Calculations on Nb4SbSe8 (No. 216) with r2SCAN+D3(BJ) yield a formation energy per atom of -0.8 eV atom⁻¹.